Simulation summary

orthorhombic Ti2Ir3Al in Cmmm; r2SCAN; Ti 3d projected DOS at the Fermi level (states/eV per Ti atom) 1.16; Ir 5d projected DOS at the Fermi level (states/eV per Ir atom) 0.70; Al 3p projected DOS at the Fermi level (states/eV per Al atom) 0.15
monoclinic Y2VMoSi2C in Cm; r2SCAN; Y 4d projected DOS at the Fermi level (states/eV per Y atom) 0.51; V 3d projected DOS at the Fermi level (states/eV per V atom) 0.83; Mo 4d projected DOS at the Fermi level (states/eV per Mo atom) 0.55; Si 3p projected DOS at the Fermi level (states/eV per Si atom) 0.093; C 2p projected DOS at the Fermi level (states/eV per C atom) 0.075
tetragonal YScRuSi2 in I-4m2; r2SCAN; Y 4d projected DOS at the Fermi level (states/eV per Y atom) 0.46; Sc 3d projected DOS at the Fermi level (states/eV per Sc atom) 0.29; Ru 4d projected DOS at the Fermi level (states/eV per Ru atom) 0.63; Si 3p projected DOS at the Fermi level (states/eV per Si atom) 0.20
tetragonal Hf2GeSb3 in P-4m2; r2SCAN; Hf 5d projected DOS at the Fermi level (states/eV per Hf atom) 0.42; Ge 4s projected DOS at the Fermi level (states/eV per Ge atom) 0.046; Ge 4p projected DOS at the Fermi level (states/eV per Ge atom) 0.17; Sb 5s projected DOS at the Fermi level (states/eV per Sb atom) 0.025; Sb 5p projected DOS at the Fermi level (states/eV per Sb atom) 0.23
Ca2Pd4Al3 in Cmce; r2SCAN; Ca 3d projected DOS at the Fermi level (states/eV per Ca atom) 0.31; Pd 4d projected DOS at the Fermi level (states/eV per Pd atom) 0.17; Al 3p projected DOS at the Fermi level (states/eV per Al atom) 0.49
tetragonal Ni9ZnAs2 in I4/mmm; r2SCAN; Ni 3d projected DOS at the Fermi level (states/eV per Ni atom) 0.67; Zn 3d projected DOS at the Fermi level (states/eV per Zn atom) 0.008; As 4s projected DOS at the Fermi level (states/eV per As atom) 0.042; As 4p projected DOS at the Fermi level (states/eV per As atom) 0.24
rhombohedral LaFeNi2 in R-3m; r2SCAN; La 5d projected DOS at the Fermi level (states/eV per La atom) 0.61; La 4f projected DOS at the Fermi level (states/eV per La atom) 0.044; Fe 3d projected DOS at the Fermi level (states/eV per Fe atom) 0.78; Ni 3d projected DOS at the Fermi level (states/eV per Ni atom) 0.45
tetragonal Sc3AuO in I4/mcm; r2SCAN; Sc 3d projected DOS at the Fermi level (states/eV per Sc atom) 0.34; Au 5d projected DOS at the Fermi level (states/eV per Au atom) 0.039; O 2p projected DOS at the Fermi level (states/eV per O atom) 0.010
orthorhombic ScMn6Sn4Ge2 in Amm2; r2SCAN; Sc 3d projected DOS at the Fermi level (states/eV per Sc atom) 0.97; Mn 3d projected DOS at the Fermi level (states/eV per Mn atom) 0.47; Sn 5s projected DOS at the Fermi level (states/eV per Sn atom) 0.032; Sn 5p projected DOS at the Fermi level (states/eV per Sn atom) 0.19; Ge 4s projected DOS at the Fermi level (states/eV per Ge atom) 0.029; Ge 4p projected DOS at the Fermi level (states/eV per Ge atom) 0.18
rhombohedral Mg16AgAl12 in R3m; r2SCAN; Ag 4d projected DOS at the Fermi level (states/eV per Ag atom) 0.050; Al 3p projected DOS at the Fermi level (states/eV per Al atom) 0.29
orthorhombic Ca3Y3Pt4 in Amm2; r2SCAN; Ca 3d projected DOS at the Fermi level (states/eV per Ca atom) 0.42; Y 4d projected DOS at the Fermi level (states/eV per Y atom) 0.84; Pt 5d projected DOS at the Fermi level (states/eV per Pt atom) 0.12
orthorhombic Y2RuSn2 in Ibam; r2SCAN; Y 4d projected DOS at the Fermi level (states/eV per Y atom) 0.53; Ru 4d projected DOS at the Fermi level (states/eV per Ru atom) 0.50; Sn 5s projected DOS at the Fermi level (states/eV per Sn atom) 0.017; Sn 5p projected DOS at the Fermi level (states/eV per Sn atom) 0.29
hexagonal La3AgIn3Ge2 in P-62m; r2SCAN; La 5d projected DOS at the Fermi level (states/eV per La atom) 0.80; La 4f projected DOS at the Fermi level (states/eV per La atom) 0.092; Ag 4d projected DOS at the Fermi level (states/eV per Ag atom) 0.14; In 5s projected DOS at the Fermi level (states/eV per In atom) 0.096; In 5p projected DOS at the Fermi level (states/eV per In atom) 0.31; Ge 4s projected DOS at the Fermi level (states/eV per Ge atom) 0.029
CoRuGa2 in P4/mmm; r2SCAN; Co 3d projected DOS at the Fermi level (states/eV per Co atom) 0.45; Ru 4d projected DOS at the Fermi level (states/eV per Ru atom) 0.39; Ga 4s projected DOS at the Fermi level (states/eV per Ga atom) 0.006; Ga 4p projected DOS at the Fermi level (states/eV per Ga atom) 0.11
orthorhombic La3Rh4Ga2Si2 in Immm; r2SCAN; La 5d projected DOS at the Fermi level (states/eV per La atom) 0.72; La 4f projected DOS at the Fermi level (states/eV per La atom) 0.086; Rh 4d projected DOS at the Fermi level (states/eV per Rh atom) 0.35; Ga 4s projected DOS at the Fermi level (states/eV per Ga atom) 0.030; Ga 4p projected DOS at the Fermi level (states/eV per Ga atom) 0.82; Si 3p projected DOS at the Fermi level (states/eV per Si atom) 0.25
monoclinic La8Co2S in C2/m; r2SCAN; La 5d projected DOS at the Fermi level (states/eV per La atom) 0.77; La 4f projected DOS at the Fermi level (states/eV per La atom) 0.086; Co 3d projected DOS at the Fermi level (states/eV per Co atom) 0.55; S 3p projected DOS at the Fermi level (states/eV per S atom) 0.073
Zr2Co2Zn in Immm; r2SCAN; Zr 4d projected DOS at the Fermi level (states/eV per Zr atom) 0.78; Co 3d projected DOS at the Fermi level (states/eV per Co atom) 0.41; Zn 3d projected DOS at the Fermi level (states/eV per Zn atom) 0.012
Co2NiSi2 in Pmma; r2SCAN; Co 3d projected DOS at the Fermi level (states/eV per Co atom) 0.65; Ni 3d projected DOS at the Fermi level (states/eV per Ni atom) 0.39; Si 3p projected DOS at the Fermi level (states/eV per Si atom) 0.15
monoclinic Ba20RhRu11O48 in Pm; r2SCAN; Ba 5d projected DOS at the Fermi level (states/eV per Ba atom) 0.018; Rh 4d projected DOS at the Fermi level (states/eV per Rh atom) 0.041; Ru 4d projected DOS at the Fermi level (states/eV per Ru atom) 0.54; O 2p projected DOS at the Fermi level (states/eV per O atom) 0.074
orthorhombic V2ReSi in Ama2; r2SCAN; V 3d projected DOS at the Fermi level (states/eV per V atom) 0.71; Re 5d projected DOS at the Fermi level (states/eV per Re atom) 0.39; Si 3p projected DOS at the Fermi level (states/eV per Si atom) 0.086
SrScZrPt2 in I-4m2; r2SCAN; Sr 4d projected DOS at the Fermi level (states/eV per Sr atom) 0.72; Sc 3d projected DOS at the Fermi level (states/eV per Sc atom) 0.97; Zr 4d projected DOS at the Fermi level (states/eV per Zr atom) 1.69; Pt 5d projected DOS at the Fermi level (states/eV per Pt atom) 0.15
layered perovskite Na2Eu2Ti3O10; r2SCAN; Eu 5d projected DOS at the Fermi level (states/eV per Eu atom) 0.025; Eu 4f projected DOS at the Fermi level (states/eV per Eu atom) 2.18; Ti 3d projected DOS at the Fermi level (states/eV per Ti atom) 0.009; O 2p projected DOS at the Fermi level (states/eV per O atom) 0.16
monoclinic Sc8Ga2Si in C2/m; r2SCAN; Sc 3d projected DOS at the Fermi level (states/eV per Sc atom) 0.76; Ga 4s projected DOS at the Fermi level (states/eV per Ga atom) 0.009; Ga 4p projected DOS at the Fermi level (states/eV per Ga atom) 0.14; Si 3p projected DOS at the Fermi level (states/eV per Si atom) 0.12
hexagonal BaRh2Zn3 in P6/mmm; r2SCAN; Ba 5d projected DOS at the Fermi level (states/eV per Ba atom) 0.32; Rh 4d projected DOS at the Fermi level (states/eV per Rh atom) 0.29; Zn 3d projected DOS at the Fermi level (states/eV per Zn atom) 0.007